Simulation summary

wurtz-stannite HgCu₂SiSe₄, niobium substitutional on silicon, 1 of 4 replaced by TM => calculated largest gap near EF 0.314 eV, calculated energy gap between occupied and unoccupied states 0.000 eV
MnRb₂Se₂ (Ibam), sodium substitutional on rubidium, 1 of 12 replaced by BEEF-vdW (remark: not the ground state) => calculated largest gap near EF 1.245 eV, calculated energy gap between occupied and unoccupied states 1.245 eV
Pt₃Rb₂S₄ (Fmmm), oxygen substitutional on sulfur, 1 of 16 replaced by DFT-HSE06 => calculated largest gap near EF 2.501 eV, calculated energy gap between occupied and unoccupied states 2.501 eV
hexagonal Y₂O₃ (P-3m1), tantalum substitutional on yttrium, 1 of 18 replaced by DFT-HSE06 => calculated largest gap near EF 3.285 eV, calculated energy gap between occupied and unoccupied states 0.644 eV, net spin magnetisation per cell 2 Bohr magnetons, max. atomic spin moment ms 1.216 Bohr magnetons; vs measured: undoped Y2O3 (Ia-3): band gap = 5.5 eV